rev-vdW-DF2 on r2SCAN+rVV10 geometries predicts that one NH3 molecule in amorphous H12Si108 (a-Si:H, 10 at.% H) (remark: not checked against measurements; a learned potential made the glass; for the intact gas, which may also react with the glass; in some cells the gas only turns or shifts at the saddle, or the barrier is only a lower bound for its path, or a lower path may be missing, or the top is approximate, as no saddle converged, or what the saddle joins is unconfirmed, or another electronic state may be lower) has a median Ea for permeation (highest transition state on the easiest route through the glass vs. the free gas, n = 5 cells) of 2.50 eV. r2SCAN on r2SCAN+rVV10 geometries predicts that one Ne atom in amorphous HfSiO4 (at one cell's bottleneck, in a ring of 2 Hf, 4 Si and 6 O atoms, centred 1.85 Å from the nearest atom of the undisturbed glass, closest contact Ne to O 2.29 Å) (remark: not checked against measurements; a learned potential made the glass) has a bottleneck energy of the easiest permeation path through the glass, relative to the permeant in vacuum of 0.93 eV and an activation energy for diffusion, from the most stable site to the top of the easiest path through the glass of 0.95 eV.